Simulation summary

Crystal  Symmetry  System  Method  Surface energy [J/m^2]
BaAl2Ge2  P-3m1  (20-21) surface  r2SCAN  0.63
Tm3ZnN  Pnma  (100) surface  r2SCAN  1.48
A15 SnZr₃  -  (110) facet  r2SCAN  1.66
scandium monocarbide  Pnma, #62  (010) facet  r2SCAN  2.15